Simulation summary

1. diaspore (AlHO2), (010) face, 4.3 Å film: DFT-PBEsol specific surface energy 1.8 J/m²; vs measured: AlHO2 (boehmite, Cmcm): mean surface energy 0.5 J/m²
2. GaIn2SSe2 in Cm, monoclinic, 2D slab, 2 layers: PBE+D3(BJ) average nearest-neighbour interatomic distance 2.526 Å, separation of the outermost nuclei along the surface normal 13.64 Å, mean interlayer d-spacing 8.182 Å